## 1T-VSe2, pressure: 1 GPa
rVV10 results
volume strain ε_V: -2.461 %

## In7N3Sb2As2 in No. 1, pressure: 1 GPa
r2SCAN meta-GGA results
volume strain ε_V: -1.296 %

## intermetallic Y2W in No. 139, pressure: 2 GPa
r2SCAN meta-GGA results
volume strain ε_V: -3.575 %

## Fe6C3N2 in R-3m, at 6 GPa
r2SCAN meta-GGA results
volume strain ε_V: -2.343 %

## lanthanum iridium oxide La2IrO5 in No. 87, pressure: 2.5 GPa
r2SCAN meta-GGA results
volume strain ε_V: -1.742 %

## indium gallium telluride In5GaTe8 in No. 82, pressure: 1.5 GPa
r2SCAN meta-GGA results
volume strain ε_V: -4.766 %

## zirconium molybdenum oxide ZrMo2O8 in No. 164, pressure: 1.5 GPa
rev-vdW-DF2 results
volume strain ε_V: -14.32 %

## hafnium zirconium nitride Hf3Zr3N2 in No. 155, pressure: 6 GPa
r2SCAN meta-GGA results
volume strain ε_V: -3.639 %

## calcium gold gallium germanide Ca2Au4GaGe3 in No. 115, pressure: 8 GPa
r2SCAN meta-GGA results
volume strain ε_V: -7.448 %

## ruthenium cobalt silicide Ru2Co3Si10 in No. 166, pressure: 5 GPa
r2SCAN meta-GGA results
volume strain ε_V: -2.427 %

## yttrium scandium oxide Y3ScO6 in No. 148, pressure: 16 GPa
HSE06 hybrid DFT results
volume strain ε_V: -8.240 %

## Nb3W4Mo in I4/mmm, at 10 GPa
r2SCAN meta-GGA results
volume strain ε_V: -3.547 %

## GaIn3Te2S2 in No. 22, pressure: 4.5 GPa
r2SCAN meta-GGA results
remark: doubtful: the k-mesh, or the interpolation on it, may be too coarse
volume strain ε_V: -13.90 %

## intermetallic Ta8Ru3Zn in No. 123, pressure: 4 GPa
r2SCAN meta-GGA results
volume strain ε_V: -1.672 %

## Fe7Al2 in P-3m1, at 2.5 GPa
DFT (PBEsol) results
volume strain ε_V: -1.404 %

## lead cadmium selenide Pb3CdSe4 in No. 139, pressure: 4 GPa
r2SCAN meta-GGA results
volume strain ε_V: -6.236 %